First-principles data

According to r2SCAN, La3IrPt2Zn3 in P-62m, no. 189 has a volume-specific absorption cross-section σ_abs/V of a small sphere in H₂O (400–700 nm) of 20 μm²/μm³ and a volume-specific absorption cross-section σ_abs/V of a small sphere in H₂O (700–1350 nm) of 5.0 μm²/μm³.

According to r2SCAN, Zr2TaIn in P4/mmm, no. 123 has a volume-specific absorption cross-section σ_abs/V of a small sphere in H₂O (400–700 nm) of 11 μm²/μm³ and a volume-specific absorption cross-section σ_abs/V of a small sphere in H₂O (700–1350 nm) of 6.2 μm²/μm³.

According to r2SCAN, Pd2CuGa in P4/mmm, no. 123 has a volume-specific absorption cross-section σ_abs/V of a small sphere in H₂O (400–700 nm) of 18 μm²/μm³ and a volume-specific absorption cross-section σ_abs/V of a small sphere in H₂O (700–1350 nm) of 4.0 μm²/μm³.

At the r2SCAN level, Pd6InAl in P4/mmm, no. 123 shows a volume-specific absorption cross-section σ_abs/V of a small sphere in H₂O (400–700 nm) of 15 μm²/μm³ and a volume-specific absorption cross-section σ_abs/V of a small sphere in H₂O (700–1350 nm) of 4.8 μm²/μm³.

According to r2SCAN, LaPd4Ga2 in P42/mnm has a volume-specific absorption cross-section σ_abs/V of a small sphere in H₂O (400–700 nm) of 16 μm²/μm³ and a volume-specific absorption cross-section σ_abs/V of a small sphere in H₂O (700–1350 nm) of 5.4 μm²/μm³.

At the r2SCAN+rVV10 level, YAgBi2 in P4/nmm, no. 129 shows a volume-specific absorption cross-section σ_abs/V of a small sphere in H₂O (400–700 nm) of 13 μm²/μm³ and a volume-specific absorption cross-section σ_abs/V of a small sphere in H₂O (700–1350 nm) of 5.9 μm²/μm³.

According to r2SCAN, Sr2Pt3Zn4Al in P-4m2, no. 115 has a volume-specific absorption cross-section σ_abs/V of a small sphere in H₂O (400–700 nm) of 22 μm²/μm³ and a volume-specific absorption cross-section σ_abs/V of a small sphere in H₂O (700–1350 nm) of 5.4 μm²/μm³.

At the r2SCAN level, Zr3NbRh2 in P4/mmm, no. 123 shows a volume-specific absorption cross-section σ_abs/V of a small sphere in H₂O (400–700 nm) of 16 μm²/μm³ and a volume-specific absorption cross-section σ_abs/V of a small sphere in H₂O (700–1350 nm) of 3.9 μm²/μm³.

According to r2SCAN, HfIr6Al5 in Immm, no. 71 has a volume-specific absorption cross-section σ_abs/V of a small sphere in H₂O (400–700 nm) of 15 μm²/μm³ and a volume-specific absorption cross-section σ_abs/V of a small sphere in H₂O (700–1350 nm) of 4.6 μm²/μm³.

According to r2SCAN, YMg2Rh3 in P-3m1, no. 164 has a volume-specific absorption cross-section σ_abs/V of a small sphere in H₂O (400–700 nm) of 22 μm²/μm³ and a volume-specific absorption cross-section σ_abs/V of a small sphere in H₂O (700–1350 nm) of 5.6 μm²/μm³.

According to r2SCAN, Ag4TeS in Imma, no. 74 has a volume-specific absorption cross-section σ_abs/V of a small sphere in H₂O (400–700 nm) of 11 μm²/μm³ and a volume-specific absorption cross-section σ_abs/V of a small sphere in H₂O (700–1350 nm) of 4.8 μm²/μm³.

According to r2SCAN, LaYIr in C2/m has a volume-specific absorption cross-section σ_abs/V of a small sphere in H₂O (400–700 nm) of 16 μm²/μm³ and a volume-specific absorption cross-section σ_abs/V of a small sphere in H₂O (700–1350 nm) of 7.4 μm²/μm³.

According to r2SCAN, Ca2Pd4InGe3 in P-4m2, no. 115 has a volume-specific absorption cross-section σ_abs/V of a small sphere in H₂O (400–700 nm) of 35 μm²/μm³ and a volume-specific absorption cross-section σ_abs/V of a small sphere in H₂O (700–1350 nm) of 4.9 μm²/μm³.

According to r2SCAN, Ti2Mo4Si5 in Ibam, no. 72 has a volume-specific absorption cross-section σ_abs/V of a small sphere in H₂O (400–700 nm) of 12 μm²/μm³ and a volume-specific absorption cross-section σ_abs/V of a small sphere in H₂O (700–1350 nm) of 4.6 μm²/μm³.

According to r2SCAN+U+rVV10, TlCrBrCl2 in P4/mmm has a volume-specific absorption cross-section σ_abs/V of a small sphere in H₂O (400–700 nm) of 0.80 μm²/μm³ and a volume-specific absorption cross-section σ_abs/V of a small sphere in H₂O (700–1350 nm) of 18 μm²/μm³.

At the r2SCAN level, CuZn3 in Pmmn, no. 59 shows a volume-specific absorption cross-section σ_abs/V of a small sphere in H₂O (400–700 nm) of 11 μm²/μm³ and a volume-specific absorption cross-section σ_abs/V of a small sphere in H₂O (700–1350 nm) of 3.9 μm²/μm³.